First-principles data

NbN [Fm-3m], under a constant hydrostatic pressure of 8 GPa, in shear on (110) along [1-10], other stresses relaxed, stress and strain counted from the hydrostatic state by r2SCAN (remark: not checked against measurements; in r2SCAN the structure is unstable, or nearly so, even before it's strained; earlier instabilities weren't tested) => τ_ideal (true shear stress, first peak) 30.1 GPa, γ_eng at τ_peak 17.5 %
indium arsenide [F-43m], sheared along [100] on (001), cell otherwise free to relax by RPBE (remark: the same calculation in r2SCAN missed its lab check) => τ_ideal (true shear stress, first peak) 7.14 GPa